First-principles data

r2SCAN+rVV10 run on single Al adatom at a B-type step on Al(111) with Ta in every other edge site (remark: this method missed its lab check on metal adatoms; the added element's arrangement is assumed) finished: energy change on adsorbing a free atom at the step's foot (negative if bound) = -3.947 eV
PBEsol run on single Mg adatom at a close-packed step on the Ag(100) surface (remark: the same calculation in r2SCAN+rVV10 missed its lab check on metal adatoms) finished: energy change on adsorbing a free atom at the step's foot (negative if bound) = -2.166 eV